Simulation summary

[PBEsol] LiRuF₆ [P312, No. 149], (0001) in-plane biaxial strain of +1.2%: softest optical mode frequency at q = 0 (negative if unstable) = 114.1 cm-1
[PET-OMat-S (machine-learned potential)] YVN₂ [P6₃/mmc, No. 194]: softest optical mode frequency at q = 0 (negative if unstable) = 100.5 cm-1
[r2SCAN] NiAg₅ [Cmmm, No. 65], +1.5% (001) biaxial strain, out-of-plane dimension fixed: softest optical mode frequency at q = 0 (negative if unstable) = 83.15 cm-1
[r2SCAN] NiAs-type AuSn: ab-plane ρ × λ = 10.74 10⁻¹⁶ Ω m², c-axis resistivity scaling figure of merit (ρ_0λ) = 12.17 10⁻¹⁶ Ω m²